Computed values

rutile magnesium difluoride (P4₂/mnm, No. 136) by PBEsol+D3(BJ)-ATM → lowest Γ-point phonon frequency excluding acoustic modes (imaginary reported as negative) 76.96 cm⁻¹, orientationally averaged electronic relative permittivity εr,∞ 2.043 [experimental value: electronic permittivity = 1.9 (rutile)]
Ga2AlAs3 (Imm2), +1.6% uniaxial strain along [010] by PBE → lowest Γ-point phonon frequency excluding acoustic modes (imaginary reported as negative) 75.74 cm⁻¹
HfGeO₄ (hafnium germanate) (R3̄m, No. 166) by MACE-MPA-0 (machine-learned potential) → lowest Γ-point phonon frequency excluding acoustic modes (imaginary reported as negative) -83.73 cm⁻¹
CuAu-ordered GaAlN2 (P-4m2), -2% uniaxial strain along [001] by PET-OMat-S (machine-learned potential) → lowest Γ-point phonon frequency excluding acoustic modes (imaginary reported as negative) 255.0 cm⁻¹
VMnB8 (P2/m) by PET-OMat-S (machine-learned potential) → lowest Γ-point phonon frequency excluding acoustic modes (imaginary reported as negative) 218.6 cm⁻¹
CaZrO₃ (calcium zirconium trioxide) (P4mm, No. 99), on the lattice of PbZrO3 by PBE → lowest Γ-point phonon frequency excluding acoustic modes (imaginary reported as negative) 41.91 cm⁻¹
YAlO₃ (yttrium monoaluminate) (R32, No. 155), +2.4% uniaxial strain along [1-100] by MACE-MPA-0 (machine-learned potential) → lowest Γ-point phonon frequency excluding acoustic modes (imaginary reported as negative) 123.7 cm⁻¹
Pt₃S₂Se₄ (C2/m, No. 12), -2.4% biaxial strain in the (001) plane, other dimensions held by PBE+D3(BJ) → lowest Γ-point phonon frequency excluding acoustic modes (imaginary reported as negative) 98.64 cm⁻¹
Si3H, sheet by PET-MAD-S 1.6 (machine-learned potential) → lowest Γ-point phonon frequency excluding acoustic modes (imaginary reported as negative) 70.38 cm⁻¹
CaPb3I8, sheet, +3% biaxial strain in its plane by r²SCAN+rVV10 → lowest Γ-point phonon frequency excluding acoustic modes (imaginary reported as negative) 23.25 cm⁻¹
Ni₂CoRuSi₈ (P4/mmm, No. 123) by PET-OMat-S (machine-learned potential) → lowest Γ-point phonon frequency excluding acoustic modes (imaginary reported as negative) 145.0 cm⁻¹
ZnCdTe2 (P-4m2), +3.6% biaxial strain in the (001) plane, other dimensions held by LDA → lowest Γ-point phonon frequency excluding acoustic modes (imaginary reported as negative) 50.62 cm⁻¹
BeCd₃S₃Se (R3m, No. 160) by PBEsol → lowest Γ-point phonon frequency excluding acoustic modes (imaginary reported as negative) 50.23 cm⁻¹, orientationally averaged electronic relative permittivity εr,∞ 6.526, orientationally averaged refractive index in the long-wavelength limit 2.554
In₂PAs (R3m, No. 160) by PET-MAD-S 1.6 (machine-learned potential) → lowest Γ-point phonon frequency excluding acoustic modes (imaginary reported as negative) 47.83 cm⁻¹
Sc₂YN₃ (Immm, No. 71), -0.5% uniaxial strain along [100] by PBEsol → lowest Γ-point phonon frequency excluding acoustic modes (imaginary reported as negative) 157.7 cm⁻¹
α-tungstia (P4/ncc, No. 130) by vdW-DF-C09 → lowest Γ-point phonon frequency excluding acoustic modes (imaginary reported as negative) -63.11 cm⁻¹